crystal; symmetry; theory; lowest direct exciton energy (G0W0+BSE) [eV]; calculated exciton binding energy included in the optical gap [eV]
CaBe(CO3)2; C2; G0W0 with the Bethe-Salpeter equation (from r2SCAN); 7.01; 2.13
ZrO2; P42/nmc; G0W0 with the Bethe-Salpeter equation (from r2SCAN); 5.77; 0.42
SrHgSb2O7; Imma; G0W0 with the Bethe-Salpeter equation (from r2SCAN); 2.72; 0.30
RbNbO3; P4mm; G0W0 with the Bethe-Salpeter equation (from r2SCAN); 3.85; 0.60